Computed values

gaseous PtH(OH)Cl2(CO)2 by ωB97X-D3(BJ) → net dipole moment 3.75 D
polar Pca2₁ phase of Hf0.5Zr0.5O2 with 3.12 cat.% Sc and 3.12 cat.% Ta, stress-free, one quasi-random Hf15Zr15ScTaO64 cell, uniform polarization reversal through the tetragonal structure by HSE06 on r2SCAN+rVV10 geometries → theoretical band-gap energy (at the transition state) 5.59 eV
a-Al2O3 slab with 7.2 surface OH per nm², reaction [CHO2]* + MoO2Cl2 → Cl* + [CHO2]MoO2Cl* at a full inhibitor layer of HCOOH (bound by HCOOH + OH* → CHO2* + H2O; 4.5 per nm²), 1.11 nm² cell by r2SCAN+rVV10 (remark: not checked against measurements; one patch of a glass that a learned potential made; other bonds change too; the slab has a lower form) → reaction energy from the separated reactants to the adsorbed products -0.64 eV
bare α-quartz SiO2(0001), closed by siloxane bridges, band of the C-H stretch of CH2 bonded to C and N (the higher in wavenumber of 2 such; one mode per cell) at the reacting site after the step Hf(NEtMe)4 → Hf(NEtMe)3* + NEtMe*, 1.4 nm² cell by r2SCAN+rVV10 (remark: such values missed their lab check in r2SCAN+rVV10; the product may have lower forms) → harmonic normal-mode frequency 2987 cm⁻¹, anharmonic vibrational frequency in the Morse approximation 2847 cm⁻¹, harmonic frequency of the deuterated isotopologue (D replacing H) 2207 cm⁻¹
gaseous SnCl2(OMe2), name: dichloro(dimethyl ether)tin by ωB97M-V without VV10//ωB97X-D3(BJ) (remark: not checked against measurements) → isotropic static electronic polarizability 15.2 Å³
platinum (Fm-3m), free-standing 0.78 nm thick (100) film, 4 atomic layers by PBEsol (remark: not checked against measurements) → formation energy per atom relative to the parent bulk crystal at 0 K 0.530 eV/atom, excess energy normalized by the nominal surface area at 0 K 2.21 J m-2
amorphous HfO2 (6.7 F nm⁻²), ligand transfer F* + Ga(NMe2)3 → NMe2* + GaF(NMe2)2, which hands NMe2 to a top Hf atom (originally bonded to 5 F and 1 O), 1.19 nm² cell by transition-state theory on HSE06-D3(BJ)//r2SCAN+rVV10 (remark: r2SCAN+rVV10 missed its lab check on barriers; a higher saddle may lie on the way; a lower path may exist; one patch of a glass that a learned potential made; the products lie above the transition state; the surface is metastable, as it has a lower form) → log10 of the surface reaction rate constant in s⁻¹ at 150 °C, from the adsorbed state -9.3, log10 of the surface reaction rate constant in s⁻¹ at 250 °C, from the adsorbed state -5.0, log10 of the surface reaction rate constant in s⁻¹ at 350 °C, from the adsorbed state -2.0
IGZO (P2/m), V_Ga-H_i complex, with its cations ordered, net spin 0 μB at charge 0 and 1 μB at charge -1, in a metastable form at charge 0 by HSE06 (remark: one charge is never the lowest (negative U); a lower electronic state was found; one charge would lose its carrier to a band) → ΔQ (0/-1) 3.00 amu^½ Å, maximum atomic displacement between charge states 0 and -1 0.18 Å
copper (Fm-3m), S_i defect, most stable site, S next to 6 Cu by r2SCAN (remark: rough, from a coarse k-mesh) → relaxation volume 24.2 Å³
a-In-Ga-O (cation ratio In:Ga = 1:1), In atom (neighbours O at 2.12, 2.17, 2.18, 2.22 and 2.58 Å; nearest metal Ga at 3.30 Å; 1.95 Å from the defect) with the most spin in its sphere at an O vacancy (charge +1; the missing O was bonded to 2 In and 1 Ga; nearest metals In at 1.9 Å, In at 2.0 Å, Ga at 2.3 Å, Ga at 3.6 Å and Ga at 3.6 Å) by LAK on r2SCAN geometries (remark: a learned potential made the glass; this form is never the stable one in HSE06) → l = 0 component of the spin population in the atom's PAW augmentation sphere 0.121 electrons, p-projected spin density integrated over the atomic PAW sphere 0.065 electrons, local d spin magnetization in the PAW sphere 0.005 electrons
clean tungsten (110) surface, reaction MoOCl4 → MoOCl3* + Cl* at a full inhibitor layer of acetylacetone (enol) (bound by Hacac → C5H7O2* + ½ H2; 2.7 per nm²), less one molecule per cell,, 1.48 nm² cell, gas at 10 Pa by transition-state theory on optB88-vdW//r2SCAN+rVV10 (remark: not checked against measurements; other bonds change too; the product can fall back, so it assumes a further step that takes 1 s; with estimated vibrations) → log₁₀ of the net reaction rate per surface site (s⁻¹) at 250 °C, side reactions ignored 0.6, log₁₀ of the net reaction rate per surface site (s⁻¹) at 400 °C, side reactions ignored 0.5, log₁₀ of the net reaction rate per surface site (s⁻¹) at 550 °C, side reactions ignored 0.4
4H-silicon carbide (P6_3mc), N_C-V_C complex, 4H polytype, charge 0, spin 1/2, on the hexagonal site of C and the quasi-cubic site of C, about Cs symmetry, nucleus: C with 4 Si at 1.87 to 1.89 Å, 1.88 Å from the atom with the most spin, mean of 2 alike by HSE06 → ¹³C Fermi contact term a 6.83 MHz, axial component b of the carbon-13 hyperfine tensor (A∥ = a + 2b) 2.02 MHz, spin-up minus spin-down electron count in the atom's Voronoi cell 0.018 electrons, local s-channel spin population (PAW-sphere projection) 0.001 electrons, p-projected spin magnetization within the atom's PAW sphere 0.008 electrons